First-principles data

CdMgRb2F6 [Fm-3m, No. 225], +2.25% biaxial strain in the (001) plane, other dimensions held by HSEsol => computed smallest direct gap 6.963 eV
Mg3STe2 [Imm2, No. 44] by r2SCAN => computed smallest direct gap 2.715 eV